{"compound": "amorphous HfO2 with 6.7×10¹⁴ OH/cm²", "system": "reaction O-H* + Hf(OtBu)4 → O-Hf(OtBu)3* + tBuOH (Hf(OtBu)4 = tetrakis(tert-butoxo)hafnium) at a full inhibitor layer of aniline (bound by aniline + OH* → C6H6N* + H2O; 4.2 per nm²), 1.19 nm² cell, gas at 10 Pa", "method": "transition-state theory on HSE06-D3(BJ)//r2SCAN+rVV10", "remark": "not checked against measurements; a surface atom is drawn up, over an unknown barrier; an unconfirmed saddle; one patch of a glass that a learned potential made; with estimated vibrations", "log10 of the reverse rate constant in s⁻¹ (250 °C)": 10.3, "log10 of the reaction probability per collision (250 °C)": -27.3}
{"compound": "bare Ru(0001)", "system": "reaction C4H7O* + H2O → butanal + OH* at a full inhibitor layer of butanal (bound by butanal → C4H7O* + ½ H2; 3.8 per nm²), 1.57 nm² cell, gas at 10 Pa", "method": "transition-state theory on r2SCAN+rVV10", "remark": "this method missed its lab check on layers' densities and losses", "log10 of the reverse rate constant in s⁻¹ (250 °C)": 11.6, "Arrhenius activation energy of desorption of the gaseous product (250 °C) [eV]": 0.83, "log10 of the prefactor of desorption of the gaseous product in s⁻¹ (250 °C)": 18.8, "log10 of the rate constant of desorption of the gaseous product in s⁻¹ (250 °C)": 10.8, "log10 of the reaction probability per collision (250 °C)": -4.9}